r2SCAN meta-GGA gives an O atom (bonded to 1 In, 1 Ga and 2 Zn; 2.62 Å from the defect) at an O vacancy holding one H (charge -1; as H on metal; the missing O was bonded to 1 In, 1 Ga and 2 Zn; nearest metals Zn at 1.7 Å, Ga at 2.0 Å, Zn at 2.3 Å, In at 2.5 Å and Zn at 3.2 Å) in underdense amorphous InGaZnO4 of density 4.75 g/cm³ (remark: not checked against measurements; a learned potential made the glass; it may ionize in a larger cell; metals trap two of the electrons, and in HSE06 such forms are almost never as stable as charge +1; without the cell's charged background, about 0.2 eV higher per unit of positive charge; with the core hole its sign may differ) an initial-state O 1s core-level shift (CLS) from the mean O binding energy in the defect-free film of 0.05 eV and a ΔEB(O 1s, initial state) with respect to the same site in the defect-free cell of -0.01 eV.